We ran GGA-PBE on WC-type MoP and found that its formation energy is -0.68 eV/atom.

When InGa3AlP5 [R3m, rhombohedral] is calculated with r2SCAN meta-GGA, the formation energy is -0.52 eV/atom.

We ran GGA-PBE on SnGe2S3 [I4/mmm, tetragonal] and found that its formation energy is -0.25 eV/atom.

We ran DFT-LDA on ZrTiSi4 [Amm2, orthorhombic] (remark: doubtful: it includes the strain energy of another functional's geometry) and found that its formation energy is -0.70 eV/atom.